Calculated properties

## C_3≡C• near the diamond(111) interface with SiO2, 0.9 Å into the diamond from interface 2
HSE06 hybrid DFT results
remark: one site in one model; this method failed its lab check on Si and SiC
transition level above valence band of diamond (+1/0): 0.00 eV
transition level below conduction band of diamond (+1/0): 5.29 eV
+1/0 trap level above the valence band edge of amorphous SiO2: 3.45 eV
separation between the amorphous SiO2 conduction-band edge and the +1/0 trap level, EC − Et: 4.02 eV
transition level above valence band of diamond (0/-1): 3.20 eV
transition level below conduction band of diamond (0/-1): 2.10 eV